Calculated properties

With HISS, we obtain for LiNi2Si(110) surface in Fm-3m, cubic (3.9 Å thick layer) (remark: doubtful: it includes the strain energy of another functional's geometry) a surface formation energy of 1.14 J/m².
With r2SCAN+rVV10, we obtain for CaNiSb2(100) surface in P4/nmm, tetragonal (4.3 Å thick layer) a surface formation energy of 0.73 J/m².
Calculations on a (001) slab of barite (barium sulfate) (10.7 Å thick layer) with MACE-MPA-0 (machine-learned potential) yield a surface formation energy of 0.37 J/m².
Calculations on the (100) surface of Sc2Ru3In in Cmmm (8.8 Å film) with DFT (r2SCAN) yield a surface formation energy of 1.99 J/m².
With SevenNet-0 (machine-learned potential), we obtain for ScNbSi(100) surface in I4/mmm, tetragonal (7.7 Å thick layer) a surface formation energy of 1.76 J/m².
With DFT (r2SCAN), we obtain for MgLa2Pt2Al3(010) surface in Cm, monoclinic (4.3 Å thick layer) a surface formation energy of 1.33 J/m².
Calculations on Sc3TiIr4(110) surface in P4/mmm, tetragonal (4.4 Å thick layer) with DFT (r2SCAN) yield a surface formation energy of 1.87 J/m².
Calculations on scandium(III) telluride(100) surface in Fddd, orthorhombic (6.1 Å thick layer) with DFT (r2SCAN) yield a surface formation energy of 0.69 J/m².
With PET-MAD-S 1.6 (machine-learned potential), we obtain for the (11-20) surface of PdSe in R3m (15.9 Å film) a surface formation energy of 0.36 J/m².
With MS0, we obtain for the (100) surface of Rh4Zn3Sb in I4/mmm (10.8 Å film) (remark: doubtful: it includes the strain energy of another functional's geometry) a surface formation energy of 1.61 J/m².
With DFT (r2SCAN), we obtain for the (100) surface of LiCl in P42/mnm (13.1 Å film) a surface formation energy of 0.20 J/m².
With DFT (LDA), we obtain for Pb4SnSe2Te3(010) surface in Imm2, orthorhombic (12.6 Å thick layer) (remark: doubtful: it includes the strain energy of another functional's geometry) a surface formation energy of 0.22 J/m².
With DFT-PBEsol, we obtain for Co3Cu4(010) surface in Imm2, orthorhombic (8.9 Å thick layer) a surface formation energy of 2.27 J/m².
Calculations on IrRhZnSi(110) surface in F-43m, cubic (8.4 Å thick layer) with r2SCAN+D3(BJ)+SOC yield a surface formation energy of 1.85 J/m².
With hybrid DFT (HSE06), we obtain for BaZrWN4(100) surface in P21/m, monoclinic (10.9 Å thick layer) a surface formation energy of 0.91 J/m².
Calculations on RhPd4Zn5(101) surface in P4/mmm, tetragonal (8.9 Å thick layer) with DFT-PBEsol yield a surface formation energy of 1.95 J/m².
With TM, we obtain for In2Al2BAs5(11-20) surface in R3m, rhombohedral (8.0 Å thick layer) (remark: doubtful: it includes the strain energy of another functional's geometry) a surface formation energy of 0.46 J/m².
Calculations on TaNb6Co6(10-11) surface in R-3m, rhombohedral (8.4 Å thick layer) with hybrid DFT (HSE06) (remark: doubtful: it includes the strain energy of another functional's geometry) yield a surface formation energy of 3.07 J/m².
With HISS, we obtain for V8Au(100) surface in I4/mmm, tetragonal (17.7 Å thick layer) (remark: doubtful: it includes the strain energy of another functional's geometry) a surface formation energy of 2.90 J/m².
With r2SCAN+SOC, we obtain for the (110) surface of Ta2WMo3N4 in P4mm (8.5 Å film) (remark: doubtful: it includes the strain energy of another functional's geometry) a surface formation energy of 2.23 J/m².
With rigid-ion Morse (force field), we obtain for orthorhombic calcium titanate(001) surface (8.0 Å thick layer) a surface formation energy of 1.66 J/m².
With DFT-PBEsol, we obtain for the (10-10) surface of Zr3Pt2PdZn3 in P-62m (18.6 Å film) a surface formation energy of 2.17 J/m².
With r2SCAN+D3(BJ)-ATM, we obtain for CaCu2Al(10-10) surface in P63/mmc, hexagonal (3.6 Å thick layer) a surface formation energy of 1.60 J/m².
With DFT-PBEsol, we obtain for Sr2Ru3O8(110) surface in C2/m, monoclinic (10.8 Å thick layer) (remark: doubtful) a surface formation energy of 0.81 J/m².